First-principles data

r2SCAN run on BaSrNi2Sn2 in Cm, #8, +0.75% biaxial strain in the (001) plane finished: a-axis length = 12.57 Å, unit cell dimension b = 4.451 Å, lattice parameter c = 5.845 Å, crystal density = 5.997 g cm⁻³, avg. NN distance rNN = 2.668 Å, shortest Ba–X distance (X in the first shell) = 2.979 Å
r²SCAN+rVV10 run on C5RuSe5 in C2/c, #15 finished: a-axis length = 13.61 Å, unit cell dimension b = 7.818 Å, lattice parameter c = 11.61 Å, crystal density = 3.306 g cm⁻³, avg. NN distance rNN = 1.704 Å, conventional unit-cell parameter β = 115.3 degrees
r2SCAN run on Sn5Se4Te in I4/mmm, #139 finished: a-axis length = 4.316 Å, lattice parameter c = 30.42 Å, crystal density = 6.078 g cm⁻³, avg. NN distance rNN = 3.003 Å
HSE06 run on Cd2Zn3S2Te3 in R3m, #160, +2% biaxial strain in the (0001) plane finished: a-axis length = 4.348 Å, lattice parameter c = 51.82 Å, crystal density = 5.096 g cm⁻³, avg. NN distance rNN = 2.574 Å, shortest Te–X distance (X in the first shell) = 2.640 Å, longest Te–neighbour distance in the first coordination sphere = 2.812 Å